First-principles data

low-density amorphous structure of InGaZnO$_{4}$ at 5.53 grams per cubic centimetre, O atom (bonded to 1 In, 1 Ga and 1 Zn at 1.82 to 2.10 Å), undefected host, quenched structure no. 2; r2SCAN with semicore states (remark: such values missed their lab check; a learned potential made the glass; the sign means little, as η is near 1); ¹⁷O quadrupole coupling C_Q (eQV_zz/h) 4.95 MHz